Within DFT-PBEsol, a Se-for-Cl substitution (Se(Cl)) in Na2HCl in R-3m (-0.8% (0001) biaxial strain ({111} of the parent cubic lattice), 1 out of 7 replaced) is found to have a unit-cell parameter a of 3.692 angstrom, a lattice parameter c of 18.70 angstrom, an average distance from the dopant site to its 6 nearest neighbors of 2.845 angstrom and a volume change per atom of 1.675 %.
The neutral Al vacancy (V(Al)) (site 2 of 2) in InAl2GaO6 in R3 (calculated in a cell of 40 atoms) was studied in r2SCAN+D4, where its total spin moment per cell equals 3 μ_B and its maximum spin magnetic moment on a single atom equals 0.503 μ_B.
Within DFT-PBEsol, SnGeSi2O8 in Immm is found to have an average electron effective mass of 0.31 m_e.
A (100) slab of sodium iron arsenide in P4/nmm (d_slab = 7.7 Å) was studied in DFT (LDA) (remark: doubtful), where its average DOS within approximately ±0.2 eV of the Fermi level equals 1.187 states/eV per atom.